First-principles data

## trigonal potassium ruthenium aluminum hydride (KRuAlH6) (space group P312, no. 149)
GW (G₀W₀@r2SCAN) results
theoretical E_gap: 3.62 eV

## CaReF6 (space group R-3), -0.8% uniaxial strain along [0001]
B1WC results
largest local spin magnetic moment μ_spin: 2.597 μB
median optical transition energy: 12.97 eV

## tetragonal Pb4Fe3O8F (space group P4/mmm, no. 123), at 3 GPa
AM05 results
near-Fermi-level density of states (DOS, window half-width ≈ 0.4 eV): 0.433 states/eV per atom
spin polarization near the Fermi level: -48.89 %
largest local spin magnetic moment μ_spin: 3.593 μB

## PbGe4SiN8 (space group I-4), +1.6% uniaxial strain along [001]
GLLB-SC results
theoretical smallest direct gap: 2.436 eV

## Y4ZnPdAu2Al8 (space group Cm), -1.5% uniaxial strain along [001]
DFT-PBEsol results
theoretical E_gap: 0.00 eV

## tetragonal intermetallic Fe3MnNi12 (space group P4/mmm, no. 123)
PET-OMat-S (machine-learned potential) results
G_VRH: 94.22 GPa
E_VRH: 237.8 GPa
c11: 241.1 GPa
c12: 128.2 GPa
c13: 129.5 GPa
c33: 241.1 GPa

## orthorhombic intermetallic Ag13In3 (space group Amm2, no. 38), +2% uniaxial strain along [100]
MACE-MPA-0 (machine-learned potential) results
volume: 18.9 Å³/atom

## tetragonal intermetallic IrPtNiGa (space group P4/nmm, no. 129)
DFT-PBEsol results
volume: 13.3 Å³/atom